When NiSnSe in Pca2_1 is calculated with DFT (r2SCAN) (remark: metallic, and in good metals electrons carry most of the heat), the bulk over shear modulus is 1.74, the longitudinal sound speed is 4.78 km/s, the transverse sound speed is 2.73 km/s, the mean sound speed is 3.03 km/s, the Debye temperature is 341 K and the minimum lattice thermal conductivity is 0.81 W/(m K).
When Cd2PbSb2 in P-3m1 is calculated with r2SCAN+rVV10 shifted to the HSE06 gap, the refractive index at long wavelengths is 5.82, the electronic permittivity is 33.9, the refractive index at 589 nm is 5.76, the birefringence at long wavelengths is 0.821, the birefringence at 589 nm is 2.240 and the onset of direct absorption at 1 per μm is 0.81 eV.
We ran DFT (r2SCAN) on Sr2MgAg3In4 in P-4m2 and found that its states at the Fermi level is 0.52 per eV per atom.
We ran r2SCAN+rVV10 shifted to the HSE06 gap on Dy2GeBr2 in P-3m1 and found that its refractive index at 589 nm (across c) is 2.33 and its refractive index at 589 nm (along c) is 3.13.
We ran DFT (r2SCAN) on Ag2Au3Sn in Cmmm and found that its resistivity times mean free path along worst axis is 13.5 ×10⁻¹⁶ Ω m².
When CuSc2SeS3 in R-3m is calculated with DFT (r2SCAN), the theoretical band gap is 0.00 eV.
We ran r2SCAN+U+rVV10 on Ni(NH3)2Cl2 in C2/m and found that its distance to the next valence band of its spin is 0.36 eV.
When InSn2Te4 in I-42d is calculated with hybrid DFT (HSE06), the theoretical band gap is 0.00 eV.
We ran DFT (r2SCAN) on RhPd3 in Pm-3m and found that its colour CIELAB (L*) is 88, its colour CIELAB (a*) is 1, its colour CIELAB (b*) is 2 and its colour CIELAB (C*) is 2.
When Ho2Al3Si2 in C2/m is calculated with DFT (r2SCAN), the reflectance (450 nm) is 58 %, the reflectance (550 nm) is 57 %, the reflectance (633 nm) is 57 % and the reflectance (650 nm) is 57 %.
We ran DFT (r2SCAN) on Sr3Cu2O4F2 in I4/mmm and found that its electron density of states mass is 3.1 m_e, its effective density of conduction states at 300 K is 1.4e+20 per cm³, its distance to the next conduction band of its spin is 0.00 eV, its hole mass is 0.50 m_e, its hole density of states mass is 3.2 m_e and its effective density of valence states at 300 K is 1.5e+20 per cm³.
When K2PdTeSe in Imm2 is calculated with r2SCAN+rVV10, the distance to the next valence band is 0.01 eV.
When C18H14OS2 in P-1 is calculated with r2SCAN+rVV10, the distance to the next valence band is 0.02 eV.
When Ti2Mn2Ir2GaSi in P-4m2 is calculated with DFT (r2SCAN), the field gradient Vzz (Mn) is 6.91 ×10²¹ V/m², the field gradient's asymmetry (Mn) is 0.38, the quadrupole coupling size (Mn) is 55.1 MHz, the highest NQR line (Mn) is 16.1 MHz, the field gradient Vzz (Ga) is -0.93 ×10²¹ V/m² and the field gradient's asymmetry (Ga) is 0.24.
We ran r2SCAN+rVV10 on SrCuAgSb2 in I-4m2 and found that its interband ε2 (3 eV) is 13 and its interband ε2 (5 eV) is 6.1.
We ran r2SCAN+U shifted to the HSE06 gap on BiFePaO5 in C2/c and found that its theoretical onset above band gap is 0.13 eV, its onset of direct absorption at 10 per μm is 3.76 eV, its direct absorption at 589 nm is 0.00 per μm and its efficiency of an ideal solar cell 0.5 μm thick by direct absorption is 11.0 %.